PBE run on tetragonal ordered Sr0.5Ca0.5 (P4/mmm) finished: lattice constant a = 4.073 Å, lattice constant c = 5.874 Å, density = 2.176 g/cm³, mean distance to the nearest neighbour = 4.073 Å, shortest distance between two atoms = 4.073 Å
PET-OMat-S (machine-learned potential) run on rhombohedral ordered NaCl0.8Br0.2 (R-3m), neutral hydrogen interstitial (H_i), relative to the pure elements, supercell of 30 atoms finished: formation energy = 2.39 eV
SCAN run on trigonal Te (P3121), (10-11) surface, 9.5 Å film (remark: doubtful: it includes the strain energy of another functional's geometry) finished: surface energy = 0.24 J/m2
PBEsol run on hexagonal intermetallic LuAl3 (0001) (P63/mmc), film 9.2 angstroms in thickness finished: density of states within about 0.2 eV of the Fermi level = 0.640 states/eV per atom
HSE06@PBE run on HfSSe (Cm), sheet, 2 layers finished: calculated band gap = 1.54 eV
PBE run on monoclinic intermetallic In3Sn2 (110) (C2/m), film 13.8 angstroms in thickness finished: density of states within about 0.2 eV of the Fermi level = 0.479 states/eV per atom
PBE run on Ga4Al4Si3GeO20 (P1) finished: density = 3.795 g/cm³, mean distance to the nearest neighbour = 1.744 Å, lattice constant a = 5.732 Å, lattice constant b = 8.073 Å, lattice constant c = 8.167 Å, mean distance from Ge to its 4 nearest neighbours = 1.766 Å
GFN1-xTB (tight binding) run on trigonal ordered Ge0.4Si0.6C (P3m1), neutral carbon-on-germanium antisite defect (CGe) (site 1 of 2), 40-atom host supercell finished: calculated widest gap near the Fermi level = 1.999 eV, calculated gap between filled and empty levels = 1.999 eV
PBEsol run on marcasite iron(II) disulfide, rhodium atom occupying an iron lattice site (RhFe), on 1 of 8 sublattice sites finished: lattice constant a = 4.402 Å, lattice constant b = 5.379 Å, lattice constant c = 3.381 Å, mean distance from the doped site to its 6 nearest neighbours = 2.311 Å, change in volume per atom = 2.748 %
PBEsol run on trigonal ordered Cd0.5Zn0.5O (P3m1), neutral cadmium-on-zinc antisite defect (CdZn) (site 2 of 2), relative to the pure elements, supercell of 32 atoms finished: formation energy = 0.87 eV
PBE run on tetragonal zirconium germanate (ZrGeO4) (I41/a) finished: formation energy = -2.55 eV/atom
PET-OMAD-S (machine-learned potential) run on TiGeSi (Fdd2), (110) surface, 10.6 Å film finished: surface energy = 1.76 J/m2
rev-vdW-DF2 run on AlBCO (P3m1), sheet, 1 layer finished: mean distance to the nearest neighbour = 1.711 Å, height between the outermost atoms = 2.804 Å, lattice constant a = 2.833 Å
PBE run on orthorhombic tantala (Ta2O5) (Cmmm), (010) surface, film 13.0 angstroms in thickness finished: surface energy = 0.66 J/m2
LDA run on cubic intermetallic Ni4Al3Sn (Im-3m), neutral tin vacancy defect (VSn), 32-atom host supercell finished: density of states within about 0.4 eV of the Fermi level = 0.460 states/eV per atom
SevenNet-l3i5 (machine-learned potential) run on tetragonal ordered PbZr0.5Ti0.5O3 (P4mm) finished: formation energy = -2.38 eV/atom
r2SCAN run on tetragonal hafnium germanate (HfGeO4) (I41/a), (101) surface, film 8.8 angstroms in thickness (remark: doubtful: it includes the strain energy of another functional's geometry) finished: surface energy = 1.80 J/m2
PET-OMat-S (machine-learned potential) run on cubic intermetallic YRh2 (Fd-3m), neutral rhodium vacancy defect (VRh), 24-atom supercell, Rh-rich conditions finished: formation energy = 2.18 eV
PBE run on wurtzite indium(III) nitride (10-10) (P63mc), film 6.1 angstroms in thickness finished: electron affinity = 4.53 eV [observed: InN (P63mc): electron affinity = 5.8 eV (approximate)]
PBE run on rhombohedral ordered In0.5Al0.5P (11-20) (R3m), film 6.0 angstroms in thickness finished: electron affinity = 4.67 eV
optB88-vdW run on monoclinic GST-225 (Ge2Sb2Te5) (Cm), (010) surface, film 6.0 angstroms in thickness finished: electron affinity = 3.86 eV
PBE run on tetragonal intermetallic MnFeNi2 (100) (I-4m2), film 5.3 angstroms in thickness (remark: doubtful) finished: density of states within about 0.2 eV of the Fermi level = 1.002 states/eV per atom
r2SCAN run on orthorhombic ordered Al0.5Ga0.5N (Pmn21) finished: highest zone-centre vibration of the computed cell = 733.8 cm⁻¹
PBEsol run on orthorhombic ordered Mg0.25Zn0.75O (010) (Amm2), film 7.8 angstroms in thickness finished: surface energy = 2.81 J/m2